First-principles data

Task: estimate the HSE06 hybrid DFT result for an O vacancy with added H and F near the interface of nitrided SiO2 on the polar faces of 4H-SiC (0.9 Å into the amorphous SiO2 from interface 1, the Si face, (0001), of 4H-SiC against nitrided SiO2) (remark: one site in one model; not checked against measurements).
Answer: binding energy (positive if bound) relative to a free H atom and a free F atom (charge +2 before and after) 8.94 eV, binding energy (positive if bound) relative to a free H atom and a free F atom (charge +1 before and after) 7.80 eV, binding energy (positive if bound) relative to a free H atom and a free F atom (charge 0 before and after) 8.21 eV, binding energy (positive if bound) relative to a free H atom and a free F atom (Fermi level at the VBM of 4H-SiC) 8.94 eV, binding energy (positive if bound) relative to a free H atom and a free F atom (Fermi level at mid-gap of 4H-SiC) 8.21 eV and binding energy (positive if bound) relative to a free H atom and a free F atom (Fermi level at the CBM of 4H-SiC) 8.21 eV